Q: What does r2SCAN+rVV10 give for the H interstitial near the amorphous Al2O3/monolayer MoS2 interface (interface 1, 0.4 Å deep in monolayer MoS2, binds 1 O when in charge state +1 and 1 S when in charge state -1) (remark: one site in one model; shallow levels aren't counted; its depth differs with its charge)?
A: The thermodynamically stable charge state over the entire 1L-MoS2 band gap is 1 e.